Compound, Case, Theory, Remark, Result
(101) surface of α-cristobalite SiO2 with 4.9 fluorine atoms per square nanometer, "etch step (*O)3SiF + CH3F(g) → (*O)2SiF2 + *OCH3 (CH3F breaking the Si-O back bond), 1.63 nm² slab model", r2SCAN+rVV10, charges from the smooth valence density, QTAIM charge of the reacting Si atom in the transition state 3.28 e; QTAIM charge of the reacting O atom in the transition state -1.50 e; QTAIM charge of the reacting C atom in the transition state 0.07 e; QTAIM charge of the reacting F atom in the transition state -0.75 e
a-Si3N4 with 4.3 NH2/nm² and 4.3 NH/nm², "reaction NH2* + Hthd → thd* + NH3 (Hthd = 2,2,6,6-tetramethyl-3,5-heptanedione (enol)), slab cell with a surface area of 2.33 nm²", r2SCAN+rVV10, one patch of a glass that a learned potential made; the slab has a lower form, q_Bader of the reacting Si atom at the transition state 3.16 e; q_Bader of the reacting N atom at the transition state -1.50 e; q_Bader of the reacting H atom at the transition state 0.49 e